First-principles data

At the r2SCAN+rVV10 level, lanthanum- and gadolinium-doped Pca2_1 ZrO₂ with the two dopants on 3.12% and 3.12% of the cation sites respectively and 1.56% of the O sites vacant for charge compensation (0 GPa, Zr₃₀LaGdO₆₃ quasirandom supercell, single configuration) shows a volumetric mass density of 6.099 g/cc and an effective polar phonon wavenumber of 296 cm-1.
At the r2SCAN+rVV10 level, (Al, Ta)-codoped t-ZrO₂ (P42/nmc) with dopants on 6.25% and 6.25% of cation sites, respectively (epitaxially strained to the (001) plane of the polar phase at 0% biaxial strain, in its own lowest-energy orientation, single Zr₂₈Al₂Ta₂O₆₄ SQS) (remark: the tetragonal cell is distorted, and is tetragonal only on average) shows a volumetric mass density of 6.186 g/cc and an effective polar phonon wavenumber of 237 cm-1.
According to r2SCAN+rVV10, monoclinic (P21/c) ZrO2 with Ce on 12.5% of the cation sites, with the dopants clustered on neighbouring sites (stress-free, Zr28Ce4O64 cell) has a volumetric mass density of 5.968 g/cc and an effective polar phonon wavenumber of 331 cm-1.
At the r2SCAN+rVV10 level, wurtzite-structure ZnO with 8.33% of its cation sites occupied by Mg (0 GPa, Zn₄₄Mg₄O₄₈ quasirandom supercell, single configuration) shows a volumetric mass density of 5.529 g/cc, an effective polar phonon frequency perpendicular to c of 414 cm-1 and a c-axis effective polar phonon wavenumber of 389 cm-1.
According to GGA-PBEsol, amorphous Ta36Al24N40 (melt-quenched) (remark: a learned potential made the glass) has a density d of 9.81 g/cc.
At the r2SCAN+rVV10 level, polar orthorhombic (Pca21) Hf0.5Zr0.5O2 with Y on 6.25% of the cation sites and F on 3.12% of the anion sites (stress-free, one quasi-random Hf15Zr15Y2O62F2 cell) shows a volumetric mass density of 8.045 g/cc and an effective polar phonon wavenumber of 306 cm-1.
According to r2SCAN+rVV10, HfO₂ in the polar orthorhombic phase (space group Pca2_1, No. 29) with uncompensated V_O on 1.56% of O sites ((111)-oriented film, -2% biaxial strain, Hf₃₂O₆₃ supercell) has a volumetric mass density of 10.820 g/cc and an effective polar phonon wavenumber of 328 cm-1.
At the r2SCAN+rVV10 level, t-phase ZrO₂ (P42/nmc) with 3.12% Be (cation-site basis) and 1.56% compensating O vacancies (O-site basis) (epitaxially strained to the (001) plane of the polar phase at 0% biaxial strain, in its own lowest-energy orientation, single Zr₃₁BeO₆₃ SQS) (remark: the tetragonal cell is distorted, and is tetragonal only on average) shows a volumetric mass density of 5.882 g/cc and an effective polar phonon wavenumber of 215 cm-1.
At the r2SCAN+rVV10 level, wurtzite-structure GaN with 25% of its cation sites occupied by Yb (0 GPa, Ga₃₆Yb₁₂N₄₈ quasirandom supercell, single configuration) shows a volumetric mass density of 7.264 g/cc, an effective polar phonon frequency perpendicular to c of 515 cm-1 and a c-axis effective polar phonon wavenumber of 451 cm-1.
According to rev-vdW-DF2, solid Ga3(CH4N)3H6 (CH4N has SMILES C[NH-]) (molecular crystal, space group Pna21, 4 formula units per primitive cell) has a mass per unit volume of 1.819 g/cc, a smallest lattice constant of 5.274 angstrom, a second-longest unit-cell edge of 8.615 angstrom and a maximum lattice parameter, max(a, b, c) of 24.548 angstrom.
At the r2SCAN+rVV10 level, polar orthorhombic (Pca21) HfO2 with Ce on 6.25% of the cation sites ((111) film at -2% biaxial strain, one quasi-random Hf30Ce2O64 cell) shows a volumetric mass density of 10.513 g/cc and an effective polar phonon wavenumber of 315 cm-1.
According to r2SCAN+rVV10, wurtzite AlN with hafnium substituted on 6.25% of cation sites and a compensating cation-vacancy concentration of 2.08% of cation sites ((0001) film, -2% epitaxial strain, one Al₄₄Hf₃N₄₈ SQS supercell) has a volumetric mass density of 3.999 g/cc, an effective polar phonon frequency perpendicular to c of 673 cm-1 and a c-axis effective polar phonon wavenumber of 607 cm-1.
At the r2SCAN+rVV10 level, wurtzite AlN with Sc on 33.3% of the cation sites, with the dopants confined to every second basal plane (stress-free, Al32Sc16N48 cell) shows a volumetric mass density of 3.363 g/cc, an effective polar phonon frequency perpendicular to c of 609 cm-1 and a c-axis effective polar phonon wavenumber of 533 cm-1.
According to r2SCAN+rVV10, Sn:Hf₀.₅Zr₀.₅O₂, monoclinic P21/c, with Sn on 6.25% of cation sites and uncompensated V_O on 3.12% of O sites (0 GPa, Hf₁₅Zr₁₅Sn₂O₆₂ quasirandom supercell, single configuration) has a volumetric mass density of 7.930 g/cc and an effective polar phonon wavenumber of 336 cm-1.
At the r2SCAN+rVV10 level, wz-GaN containing compensating V_cation (2.08% of cation sites) and V_N (2.08% of N sites) (Ga₄₇N₄₇ supercell, zero stress) shows a volumetric mass density of 5.981 g/cc, an effective polar phonon frequency perpendicular to c of 548 cm-1 and a c-axis effective polar phonon wavenumber of 510 cm-1.
According to r2SCAN+rVV10, Hf₀.₅Zr₀.₅O₂:Ba (Pca2₁, 3.12% cation-site substitution, 1.56% of O sites vacant for charge balance) ((111) film, -3% epitaxial strain, one Zr₁₆Hf₁₅BaO₆₃ SQS supercell) has a volumetric mass density of 8.407 g/cc and an effective polar phonon wavenumber of 317 cm-1.
At the r2SCAN+rVV10 level, wurtzite Al₀.₆₇Sc₀.₃₃N:Be (18.8% of cation sites) with compensating N vacancies (6.25% of N sites) (0 GPa, Al₂₃Sc₁₆Be₉N₄₅ quasirandom supercell, single configuration) shows a volumetric mass density of 3.163 g/cc, an effective polar phonon frequency perpendicular to c of 593 cm-1 and a c-axis effective polar phonon wavenumber of 428 cm-1.
At the rev-vdW-DF2 level, solid Y2(C4H14NSi2)6 (C4H14NSi2 has SMILES C[SiH](C)[N-][SiH](C)C) (crystal of discrete molecules packed in P1̄, 2 f.u. in the primitive cell) shows a mass per unit volume of 1.257 g/cc and a lowest optical phonon frequency at Γ of 19 cm-1.
According to GGA-PBEsol, randomly placed Ru atoms on Rh sites in RhAl in Pm-3m (6.1 per 100 lattice sites, or 12% of the Rh sites) has a crystallographic density Dx of 8.20 g/cc and a volume dilatation referred to a perfect lattice of as many sites (uncertain by no less than 0.5 percentage points) of 0.1 %.
At the r²SCAN level, the amorphous phase of Ru₅₀Ti₅₀ (spin polarization not included) (remark: not checked against measurements; a learned potential made the glass) shows a mass density (ρm) of 8.17 g/cc and a density of states at the Fermi level of 0.70 states/(eV atom).
According to r²SCAN, the amorphous phase of W₂C (spin polarization not included) (remark: not checked against measurements; a learned potential made the glass) has a mass density (ρm) of 16.52 g/cc and a density of states at the Fermi level of 0.44 states/(eV atom).
According to r2SCAN+rVV10, Y,F-codoped monoclinic HfO₂ (P21/c) with Y on 12.5% of cation sites and F on 6.25% of anion sites (0 GPa, Hf₂₈Y₄O₆₀F₄ quasirandom supercell, single configuration) has a volumetric mass density of 9.429 g/cc and an effective polar phonon wavenumber of 339 cm-1.
At the r2SCAN+rVV10 level, wurtzite-structure GaN with 33.3% of its cation sites occupied by Lu ((0001) film, 0% epitaxial strain, one Ga₃₂Lu₁₆N₄₈ SQS supercell) shows a volumetric mass density of 7.680 g/cc, an effective polar phonon frequency perpendicular to c of 511 cm-1 and a c-axis effective polar phonon wavenumber of 441 cm-1.
According to r2SCAN+rVV10, the tetragonal P42/nmc phase of ZrO₂ with Y (6.25% of cation sites) and Ce (3.12% of cation sites), charge-balanced by vacancies on 1.56% of the O sublattice (0 GPa, Zr₂₉Y₂CeO₆₃ quasirandom supercell, single configuration) has a volumetric mass density of 6.078 g/cc and an effective polar phonon wavenumber of 231 cm-1.
According to r2SCAN+rVV10, tetragonal ZrO₂ (P42/nmc) (in-plane cell vectors of the polar phase's (111) plane scaled by -3% biaxial strain, own orientation of lowest energy) (remark: the tetragonal cell is distorted, and is tetragonal only on average) has a volumetric mass density of 5.864 g/cc and an effective polar phonon wavenumber of 314 cm-1.
According to r2SCAN+rVV10, Sn-substituted Pca2₁ Hf₀.₅Zr₀.₅O₂, 18.8% of cation sites (0 GPa, Hf₁₃Zr₁₃Sn₆O₆₄ quasirandom supercell, single configuration) has a volumetric mass density of 8.084 g/cc and an effective polar phonon wavenumber of 296 cm-1.
At the GGA-PBEsol level, random substitution of carbon by hydrogen in titanium carbide (TiC) in Fm3̄m (c = 12.0/100 per lattice site, or 24% relative to C sites only) shows a crystallographic density Dx of 4.80 g/cc and a volume dilatation referred to a perfect lattice of as many sites (uncertain by no less than 0.5 percentage points) of -0.3 %.
According to rev-vdW-DF2, solid-state Nb₂Br₁₀ (molecular crystal, sp. gr. P1̄, Z(primitive) = 1) has a mass per unit volume of 4.432 g/cc and a lowest optical phonon frequency at Γ of 33 cm-1.
According to r2SCAN+rVV10, polar orthorhombic (Pca21) ZrO2 with Gd on 6.25% of the cation sites and compensating vacancies on 1.56% of the O sites (stress-free, one quasi-random Zr30Gd2O63 cell) has a volumetric mass density of 6.124 g/cc and an effective polar phonon wavenumber of 288 cm-1.
According to rev-vdW-DF2, solid Al2(NMe2)4(Me)2 (molecular crystal, P21/c, Z = 4 per primitive cell, hypothetical packing taken from the Ga analogue, ordered model of a disordered structure) has a mass per unit volume of 1.087 g/cc and a unit cell dimension along the unique axis of 15.118 angstrom.
According to GGA-PBEsol, antisite disorder in Al8Mo3 in C2/m (long-range order parameter 0.75, where 1 is ordered and 0 random) (remark: a cell changed shape, which a film might not allow) has a crystallographic density Dx of 5.04 g/cc and a volume dilatation referred to a perfect lattice of as many sites (uncertain by no less than 0.5 percentage points) of 1.9 %.
At the r2SCAN+rVV10 level, t-phase HfO₂ (space group P42/nmc) with 12.5 cation% Si (0 GPa, Hf₂₈Si₄O₆₄ quasirandom supercell, single configuration) (remark: the tetragonal cell is distorted, and is tetragonal only on average) shows a volumetric mass density of 9.708 g/cc.